| crystal | symmetry | system | functional | magnetic moment per atom [Bohr magnetons per atom] |
|---|---|---|---|---|
| Co | - | film with its surfaces parallel to the (0001) planes, about 14 Å thick, with Pd for the outermost Co | WC | 1.22 |
| Co3 Fe2 Ni1 | Pmm2 | - | PBEsol | 1.74 |